Computed values

## alpha-cristobalite SiO$_2$ (101) surface carrying 4.9 × 10¹⁴ single silanols/cm², band of the Si-O stretch of OH bonded to Si (mixed with the bend of OH bonded to Si; motion of the slab's own bonds; the higher in wavenumber of 2 such; 5 modes per cell) at the reacting site before the step B-O-H* + HfCl4 → B-O-HfCl3* + HCl (earlier: BCl3 binds at O-H and loses Cl as HCl, then H2O replaces the grafted group's Cl with OH, releasing HCl (twice)), computational cell 1.6 nm² in area
rev-vdW-DF2 results
remark: such values missed their lab check in r2SCAN+rVV10
ω$_{harm}$ (intensity-weighted mean): 931 cm^-1

## 4H-SiC, complex of substitutional boron on the silicon site and substitutional phosphorus on the silicon site, 4H polytype, charge 0, Cs symmetry, local vibrational mode: the highest of 3 found about its light atoms, mostly of atoms other than the defect's P and B, in a phonon gap
HSE06 at r²SCAN's lattice results
remark: its lab check passed, but had no case like this; the defect has a further local mode, which wasn't calculated
harmonic vibrational frequency: 726 cm^-1

## NH$_2$/NH-terminated β-Si$_3$N$_4$(0001) (6.0 NH$_2$ nm⁻², 6.0 NH nm⁻²), band of the N-H stretch of NH bonded to two Si (one mode per cell) at the reacting site after the step N-H* + B2H6 → N-B2H5* + H2, computational cell 1.5 nm² in area
rev-vdW-DF2 results
remark: such values missed their lab check in r2SCAN+rVV10; the product may have lower forms
harmonic frequency: 3407 cm^-1

## (0001)-oriented α-Al$_2$O$_3$ with a bare surface, band of the umbrella of CH3 bonded to N (3 modes per cell) at the reacting site after the step SiMe2(NMe2)2 → SiMe2(NMe2)* + NMe2*, computational cell 1.4 nm² in area
rev-vdW-DF2 results
remark: such values missed their lab check in r2SCAN+rVV10; other bonds also changed, which the equation doesn't show; the product may have lower forms
ω$_{harm}$ (intensity-weighted mean): 1389 cm^-1

## zinc-blende ZnSe (F$\bar{4}$3m, No. 216), complex of substitutional chlorine on the selenium site and substitutional nitrogen on the selenium site, charge 0, Cs symmetry, local vibrational mode: the 3rd highest of 4, mainly a stretch of Zn-N
HSE06 at r²SCAN's lattice results
harmonic vibrational frequency (64-site supercell, single k-point): 522 cm^-1

## bare (111)-oriented Al, band of the torsion of CH3 bonded to N (one mode per cell) at the reacting site after the step SiMe3(NMe2) → SiMe3* + NMe2*, computational cell 1.1 nm² in area
r²SCAN+rVV10 results
remark: such values missed their lab check in r2SCAN+rVV10; the product may have lower forms
harmonic frequency: 310 cm^-1
harmonic frequency ω of the deuterated analog (D for H): 247 cm^-1

## chlorine-terminated Si(001) 2×1 surface, band of the Ge-Si stretch of Si bonded to three Cl and Ge (mixed with the symmetric Si-Cl stretch of Cl bonded to Si; skeletal bend at Si bonded to three Cl and Ge; one mode per cell) at the reacting site after the step SiCl2(g) + Cl* → SiCl3* (at a surface Ge atom next to Ge), computational cell 2.4 nm² in area
rev-vdW-DF2 results
remark: the product may have lower forms
harmonic frequency: 311 cm^-1

## bare (110)-oriented Mo, band of the rock of CH3 bonded to three Mo (the higher in wavenumber of 2 such; one mode per cell) at the reacting site after the step GaMe3 → GaMe2* + Me*, computational cell 1.1 nm² in area
rev-vdW-DF2 results
remark: such values missed their lab check in r2SCAN+rVV10; the product may have lower forms
harmonic frequency: 583 cm^-1

## Ge(100)-(2×1), with one SH and one H on each dimer, and every SH on the same side of the row, band of the bend of GeH bonded to three Ge (2 modes per cell) at the reacting site before the step S-H* + MoO2Cl2 → S-MoO2Cl* + HCl, 1.3 nm² cell
rev-vdW-DF2 results
ω$_{harm}$ (intensity-weighted mean): 513 cm^-1

## hydroxylated (0001) surface of hexagonal La$_2$O$_3$ with 10.0 OH groups per square nanometer, band of the Mo-O stretch of O bonded to Mo (one mode per cell) at the reacting site after the step O-H* + MoO2Cl2 → O-MoO2Cl* + HCl, computational cell 1.2 nm² in area
GGA-PBEsol results
remark: such values missed their lab check in r2SCAN+rVV10; one of several forms of this termination; the product may have lower forms
harmonic frequency: 967 cm^-1

## InGaZnO$_4$ (amorphous, surface OH: 6.9 nm⁻²), band of the bend of OH bonded to Ga and Si (the lower in wavenumber of 2 such; one mode per cell) at the reacting site after the step O-SiH2(NHtBu)* + H2O → O-SiH2(OH)* + tBuNH2 (earlier: SiH2(NHtBu)2 binds at O-H and loses NHtBu as tBuNH2), computational cell 1.2 nm² in area
r²SCAN+rVV10 results
remark: such values missed their lab check in r2SCAN+rVV10; one small patch, and a learned potential made the glass; the product may have lower forms; less sure, as it couples to atoms that were held
harmonic frequency: 421 cm^-1
harmonic frequency ω of the deuterated analog (D for H): 303 cm^-1

## HfO$_2$ (amorphous, surface OH: 6.7 nm⁻²), band of the Hf-O stretch of OH bonded to Hf (2 modes per cell), computational cell 1.2 nm² in area
rev-vdW-DF2 results
remark: such values missed their lab check in r2SCAN+rVV10; one small patch, and a learned potential made the glass
ω$_{harm}$ (intensity-weighted mean): 544 cm^-1

## bare (111)-oriented Rh, band of the Al-C stretch of CH3 bonded to Al (mixed with the rock of CH3 bonded to Al; one mode per cell) at the reacting site before the step Cl* + AlMe2* → AlMe2Cl (earlier: AlMe2Cl monomer dissociates at its bond to Cl), computational cell 1.0 nm² in area
r²SCAN+rVV10 results
remark: such values missed their lab check in r2SCAN+rVV10
harmonic frequency: 677 cm^-1
harmonic frequency ω of the deuterated analog (D for H): 623 cm^-1

## wurtzite GaN (P6$_3$mc, No. 186), complex of substitutional boron on the gallium site and lithium in an interstitial position, charge +1, Cs symmetry, local vibrational mode: the 8th highest of 9, in a phonon gap
r²SCAN results
remark: its lab check passed, but had no case like this
harmonic vibrational frequency: 382 cm^-1
harmonic frequency with ⁶Li replacing ⁷Li at the defect's Li site: 390 cm^-1
harmonic wavenumber ν̃ after ¹¹B → ¹⁰B isotope substitution of the defect boron atom: 387 cm^-1
harmonic frequency ω with nitrogen-15 substituted for one nitrogen-14 atom at a distance of 1.79 Å from the defect's boron: 380 cm^-1

## cubic ZnTe (F$\bar{4}$3m, No. 216), complex of substitutional aluminum on the zinc site and substitutional phosphorus on the tellurium site, charge 0, C3v symmetry, local vibrational mode: the highest of 6 found about its light atoms, shared by the defect's Al and P
PBEsol at r²SCAN's lattice results
remark: the defect has a further local mode, which wasn't calculated; further local modes may be missing
harmonic vibrational frequency (64-site supercell, single k-point): 402 cm^-1

## monoclinic Ga$_2$O$_3$, complex of substitutional nitrogen on the oxygen site and substitutional zinc on the gallium site, charge +3, at a 4-fold site of Ga and a 3-fold site of O, C1 but nearly Cs symmetry, local vibrational mode: the 2nd highest of 2, an asymmetric O-N-O stretch
PBEsol at r²SCAN's lattice results
remark: its lab check passed, but had no case like this; may lie within the host's longitudinal optical band
harmonic vibrational frequency: 845 cm^-1